Simulation summary

reaction HI* → H* + I* on Ir(111) precovered with 2.5 Me-amd per nm², 1.61 nm² cell, Me-amd: N,N'-dimethylacetamidinate by harmonic transition-state theory on rev-vdW-DF2 (remark: this method missed its lab check on clean surfaces' barriers; the saddle is mainly another motion than the bond's breaking) → log10 k_fwd (s⁻¹) at 200 °C 10.3, log10 k_fwd (s⁻¹) at 300 °C 10.8, log10 k_fwd (s⁻¹) at 400 °C 11.1, common logarithm of the rate constant of the back reaction in s⁻¹ per site, at 300 °C and unit coverages -3.0
step CH₃CH₂OH* → CH₃CHOH* + H* on DMBD-precovered Ru(0001) (1.3 DMBD/nm²), 1.59 nm² cell, dmbd: 2,3-dimethylbutadiene by harmonic transition-state theory on rev-vdW-DF2 (remark: this method missed its lab check on clean surfaces' barriers) → log10 k_fwd (s⁻¹) at 200 °C 6.0, log10 k_fwd (s⁻¹) at 300 °C 7.1, log10 k_fwd (s⁻¹) at 400 °C 7.9, common logarithm of the rate constant of the back reaction in s⁻¹ per site, at 300 °C and unit coverages 5.4
Co(tmeda)Cl₂* + SiH₃* -> Co(tmeda)Cl* + SiH₃Cl* on the Si-terminated (111) surface of CoSi₂, tmeda: tetramethylethylenediamine by harmonic transition-state theory on r2SCAN+rVV10//rev-vdW-DF2 (remark: the same calculation in rev-vdW-DF2 missed its lab check on barriers; only an estimate, as no saddle converged) → log₁₀(k1/s⁻¹), forward step, per site with θ = 1 for each adsorbed reactant, T = 200 °C 3.5, log₁₀(k1/s⁻¹), forward step, per site with θ = 1 for each adsorbed reactant, T = 300 °C 5.3, log₁₀(k1/s⁻¹), forward step, per site with θ = 1 for each adsorbed reactant, T = 400 °C 6.7
bond cleavage in HCOOH* to yield COOH* and H* on Mo(321) with an acetylacetonate adlayer of 1.8 ligands nm⁻², 1.67 nm² cell, acac: acetylacetonate by harmonic transition-state theory on optB88-vdW//rev-vdW-DF2 (remark: the same calculation in rev-vdW-DF2 missed its lab check on clean surfaces' barriers; the layer has a lower arrangement that the search missed) → log10 k_fwd (s⁻¹) at 200 °C 10.8, log10 k_fwd (s⁻¹) at 300 °C 11.2, log10 k_fwd (s⁻¹) at 400 °C 11.4, common logarithm of the rate constant of the back reaction in s⁻¹ per site, at 300 °C and unit coverages 4.7
reaction Al(iPr-amd)(CH3)* → Al(iPr-amd)* + CH3* on Al/Cu-terminated θ-CuAl2(101), iPr-amd: N,N'-diisopropylacetamidinate by harmonic transition-state theory on rev-vdW-DF2 (remark: this method missed its lab check on barriers) → log10 k_fwd (s⁻¹) at 200 °C 6.9, log10 k_fwd (s⁻¹) at 300 °C 8.0, log10 k_fwd (s⁻¹) at 400 °C 8.9, common logarithm of the rate constant of the back reaction in s⁻¹ per site, at 300 °C and unit coverages 9.9
elementary step Al(C₂H₅)Cl₂* → Al(C₂H₅)Cl* + Cl* at the Al/Ru-terminated (110) surface of RuAl by harmonic transition-state theory on rev-vdW-DF2 (remark: this method missed its lab check on barriers; the saddle is mainly another motion than the bond's breaking) → log10 k_fwd (s⁻¹) at 200 °C 10.4, log10 k_fwd (s⁻¹) at 300 °C 10.9, log10 k_fwd (s⁻¹) at 400 °C 11.3, common logarithm of the rate constant of the back reaction in s⁻¹ per site, at 300 °C and unit coverages 11.6, log10 of the fraction of gas-phase collisions with the surface that lead to reaction at 300 °C 0.0
reaction SiCl4* → SiCl3* + Cl* on Si-terminated PtSi(011) (axes b < a < c) precovered with 3.8 CH2CHCH2 per nm², cell cross-section 1.58 nm^2 by harmonic transition-state theory on r2SCAN+rVV10//rev-vdW-DF2 (remark: the same calculation in rev-vdW-DF2 missed its lab check on clean surfaces' barriers; the barrier may be too high, as the path starts above the reactants' lowest state; the barrier may be too low, as DFT didn't follow the whole path; may be too fast, as any rise to the separated fragments isn't counted) → log10 k_fwd (s⁻¹) at 200 °C -3.0, log10 k_fwd (s⁻¹) at 300 °C -0.2, log10 k_fwd (s⁻¹) at 400 °C 1.9, log10 of the probability of reaction per impinging gas molecule at 300 °C, provided the layer does not block it -11.7
conversion of MoBr₄* and H* into MoBr₃* and HBr* over the silicon-terminated (101̄1) facet of hexagonal MoSi₂ by harmonic transition-state theory on rev-vdW-DF2 (remark: this method missed its lab check on barriers; the surface itself rearranges; only an estimate, as no saddle converged; further bonds break past the saddle) → log₁₀(k1/s⁻¹), forward step, per site with θ = 1 for each adsorbed reactant, T = 200 °C -2.6, log₁₀(k1/s⁻¹), forward step, per site with θ = 1 for each adsorbed reactant, T = 300 °C 0.4, log₁₀(k1/s⁻¹), forward step, per site with θ = 1 for each adsorbed reactant, T = 400 °C 2.5, common logarithm of the rate constant of the back reaction in s⁻¹ per site, at 300 °C and unit coverages 8.2
reaction Rh(acac)(cod)* → Rh(cyclo[CH2CH2CHCHCH2CHCHCH])(acac)* + H* on Rh(211) precovered with 11.2 B per nm², 1.78 nm² cell, acac: acetylacetonate, cod: 1,5-cyclooctadiene by harmonic transition-state theory on rev-vdW-DF2 (remark: this method missed its lab check on clean surfaces' barriers; the surface itself rearranges; the barrier may be far too high, as the path may not begin at the reactant's lowest pose; may be too fast, as any rise to the separated fragments isn't counted) → log10 k_fwd (s⁻¹) at 200 °C 5.2, log10 k_fwd (s⁻¹) at 300 °C 6.6, log10 k_fwd (s⁻¹) at 400 °C 7.5
the reaction Hf(N(CH3)2)(NH2)(Cp)* → Hf(NH2)(Cp)* + N(CH3)2* on Hf/N-terminated HfN(100) by harmonic transition-state theory on optB88-vdW//rev-vdW-DF2 (remark: the same calculation in rev-vdW-DF2 missed its lab check on barriers) → log10 k_fwd (s⁻¹) at 200 °C 2.0, log10 k_fwd (s⁻¹) at 300 °C 3.9, log10 k_fwd (s⁻¹) at 400 °C 5.3, common logarithm of the rate constant of the back reaction in s⁻¹ per site, at 300 °C and unit coverages 5.4
the reaction Pt(acac)2* → Pt(CH3C(O)CHC(CH2)O)(acac)* + H* on Pt(111), acac: acetylacetonate by harmonic transition-state theory on r2SCAN+rVV10//rev-vdW-DF2 (remark: the same calculation in rev-vdW-DF2 missed its lab check on barriers) → log10 k_fwd (s⁻¹) at 200 °C 7.0, log10 k_fwd (s⁻¹) at 300 °C 7.9, log10 k_fwd (s⁻¹) at 400 °C 8.5, common logarithm of the rate constant of the back reaction in s⁻¹ per site, at 300 °C and unit coverages 3.1, log10 of the fraction of gas-phase collisions with the surface that lead to reaction at 300 °C 0.0
the reaction Ti(N(CH3)2)4* + H* → Ti(N(CH3)2)3* + HN(CH3)2* on Si/Ti-terminated Ti5Si3(0001) by harmonic transition-state theory on rev-vdW-DF2 (remark: this method missed its lab check on barriers; the program warned about an electronic state; an H atom lies under the surface at this top, so a lower path may exist; a much lower path may exist; only an estimate, as no saddle converged) → log₁₀(k1/s⁻¹), forward step, per site with θ = 1 for each adsorbed reactant, T = 200 °C -5.1, log₁₀(k1/s⁻¹), forward step, per site with θ = 1 for each adsorbed reactant, T = 300 °C -1.9, log₁₀(k1/s⁻¹), forward step, per site with θ = 1 for each adsorbed reactant, T = 400 °C 0.5, common logarithm of the rate constant of the back reaction in s⁻¹ per site, at 300 °C and unit coverages 1.7